DFT results

When a rock-salt magnesium sulphide(001) slab [Fm-3m, No. 225] (7.8 Å film) is calculated with PW91, the electron affinity is 2.9 eV.
We ran DFT (r2SCAN) on the (11-20) surface of GeSb2Se4 [R-3m] (3.9 Å film) and found that its electron affinity is 4.0 eV.